DFT results

r2SCAN+D4 gives Cd2HgSe5Zn2 (R3m, #160) a hole mass (harmonic mean over directions) of 0.211 m_e.
DFT (r2SCAN) predicts that HfZrTiSiO8 (I-4) has a hole mass (harmonic mean over directions) of 2.379 m_e.
DFT (r2SCAN) predicts that Br4Pb6SeTe3 (P1, #1) has a hole mass (harmonic mean over directions) of 0.397 m_e and an energy of mixing from Pb3Te2Br2 and Pb3Se2Br2 in the C2/m structure of 4.201 meV/atom.
DFT (PBEsol) gives LuSc3H4O4Se4 (Cm) a hole mass (harmonic mean over directions) of 0.636 m_e and an energy of mixing from LuHOSe and ScHOSe in the P21/m structure of 3.387 meV/atom.
DFT (PBEsol) gives C3HfSi2 (Imm2, #44) a hole mass (harmonic mean over directions) of 0.924 m_e, a shear modulus (Hill average) of 68.14 GPa, a Young's modulus (Hill average) of 182.7 GPa, a Poisson's ratio (Hill average) of 0.340 and a longitudinal speed of sound in a polycrystal of 6.696 km/s.
DFT (PBEsol) predicts that Mg4SnSeS2Te2 (Pm) has a hole mass (harmonic mean over directions) of 0.592 m_e, a median energy of the optical transitions of 3.848 eV and an energy of mixing from Mg4SnS3Te2 and Mg4SnSe3Te2 in the R3m structure of 1.551 meV/atom.
DFT-LDA predicts that a sheet of CaSb2F12 (C2) (2 layers) (remark: doubtful) has a hole mass (harmonic mean over directions) of 4.925 m_e.
rVV10 predicts that a sheet of 4H-AgI (P63mc) (2 layers) has a hole mass (harmonic mean over directions) of 0.501 m_e.
DFT (PBEsol) gives KO3Ta (Amm2, #38) (remark: doubtful) a hole mass (harmonic mean over directions) of 1.450 m_e.
r2SCAN+rVV10 gives a sheet of CoSeBr (C2/m) (2 layers) a hole mass (harmonic mean over directions) of 1.966 m_e.
r2SCAN+D3(BJ) gives a two-dimensional structure of As2O3 (C2, #5) (4L) a hole mass (harmonic mean over directions) of 1.071 m_e.
DFT (PBEsol) gives FSeY (P4/nmm, #129) a hole mass (harmonic mean over directions) of 0.414 m_e, a shear modulus (Hill average) of 54.48 GPa, a Young's modulus (Hill average) of 138.6 GPa, an elastic constant C11 of 167.3 GPa and an elastic constant C12 of 72.34 GPa.
r2SCAN+D3(BJ) predicts that Br2NbO (P-1, #2) (remark: doubtful) has a hole mass (harmonic mean over directions) of 6.224 m_e.
DFT-LDA predicts that Cd3MgS2Te2 (Cm, #8) (remark: doubtful) has a hole mass (harmonic mean over directions) of 0.243 m_e.
vdW-DF-cx predicts that AlInB6N6P2 (C2) (remark: doubtful) has a hole mass (harmonic mean over directions) of 2.376 m_e.
DFT (r2SCAN) predicts that Al4As4GaSb (Cm, #8) has a hole mass (harmonic mean over directions) of 0.275 m_e.